bare W(110) surface, reaction Mo(cht)(CO)3 → C10H7MoO3* + H* (by C-H scission; Mo(cht)(CO)3 = tricarbonyl(cycloheptatriene)molybdenum) at a full inhibitor layer of 3-hexyne (bound by hexyne → C6H9* + ½ H2; 3.4 per nm²), A = 1.48 nm² per cell | rev-vdW-DF2//r2SCAN+rVV10 (remark: not checked against measurements; the top may be a constrained point on the way into the layer) | E_TS − E(separated reactants) 3.08 eV | ΔE_TS, inhibited minus uninhibited surface, each at its best site 8.33 eV
amorphous SiO2 with 4.1×10¹⁴ OH/cm², reaction O-H* + Hf(NMe2)4 → O-Hf(NMe2)3* + HNMe2 (Hf(NMe2)4 = tetrakis(dimethylamido)hafnium) at a full inhibitor layer of CF3COOH (bound by CF3COOH + OH* → C2O2F3* + H2O; 3.4 per nm²), A = 1.45 nm² per cell | rev-vdW-DF2//r2SCAN+rVV10 (remark: not checked against measurements; from a constrained structure, not a true saddle; one patch of a glass that a learned potential made; the slab has a lower form) | E_TS − E(separated reactants) 0.35 eV | activation barrier from the adsorbed state 0.72 eV
amorphous HfO2 with 6.7 OH per nm², reaction [C2H3O2]* + HfCl4 → Cl* + [C2H3O2]HfCl3* at a full inhibitor layer of acetic acid (bound by AcOH + OH* → C2H3O2* + H2O; 6.7 per nm²), less one molecule per cell,, 1.19 nm² cell | optB88-vdW//r2SCAN+rVV10 (remark: not checked against measurements; an unconfirmed saddle; one patch of a glass that a learned potential made) | E_TS − E(separated reactants) -0.33 eV | activation barrier from the adsorbed state 1.33 eV
bare Ru(0001) surface, reaction HfCp(OMe)3 → Hf(C5H5)(OMe)2* + OMe* (HfCp(OMe)3 = (cyclopentadienyl)trimethoxohafnium) at a full inhibitor layer of acetic acid (bound by AcOH → C2H3O2* + ½ H2; 7.6 per nm²), A = 1.57 nm² per cell | rev-vdW-DF2//r2SCAN+rVV10 (remark: not checked against measurements; from a constrained structure, not a true saddle; the inhibitors move aside, over an unknown barrier) | E_TS − E(separated reactants) 4.06 eV | activation barrier from the adsorbed state 4.51 eV | ΔE_TS, inhibited minus uninhibited surface, each at its best site 5.92 eV
amorphous Al2O3 with 7.2×10¹⁴ OH/cm², reaction O-H* + Ru(EtCp)2 → O-Ru(EtCp)* + EtCpH (Ru(EtCp)2 = bis(ethylcyclopentadienyl)ruthenium) at a full inhibitor layer of acetylacetone (enol) (bound by Hacac + OH* → C5H7O2* + H2O; 3.6 per nm²), less one molecule per cell,, A = 1.11 nm² per cell | optB88-vdW//r2SCAN+rVV10 (remark: not checked against measurements; an unconfirmed saddle; one patch of a glass that a learned potential made; the slab has a lower form) | E_TS − E(separated reactants) 1.78 eV | activation barrier from the adsorbed state 2.72 eV | ΔE_TS, inhibited minus uninhibited surface, each at its best site 1.24 eV
amorphous Si3N4 with 4.3 NH2 and 4.3 NH per nm², reaction RuO4 → RuO4* (in which the surface's Si-N bond parts) at a full inhibitor layer of methanesulfonic acid (bound by MeSO3H + NH2* → CH3SO3* + NH3; 3.4 per nm²), less one molecule per cell,, 1.16 nm² cell | rev-vdW-DF2//r2SCAN+rVV10 (remark: not checked against measurements; a structure isn't fully relaxed; from a constrained structure, not a true saddle; its edge-sharing tetrahedra may be unusually reactive; one patch of a glass that a learned potential made; the slab has a lower form) | E_TS − E(separated reactants) 2.91 eV | activation barrier from the adsorbed state 3.49 eV | ΔE_TS, inhibited minus uninhibited surface, each at its best site 2.58 eV
bare Cu(111) surface, reaction [C5H9O2]* + Hf(NMe2)4 → NMe2* + [C5H9O2]Hf(NMe2)3* (Hf(NMe2)4 = tetrakis(dimethylamido)hafnium) at a full inhibitor layer of pivalic acid (bound by tBuCOOH → C5H9O2* + ½ H2; 3.4 per nm²), A = 1.48 nm² per cell | r2SCAN+rVV10 (remark: not checked against measurements; from a constrained structure, not a true saddle) | E_TS − E(separated reactants) 1.28 eV | activation barrier from the adsorbed state 1.90 eV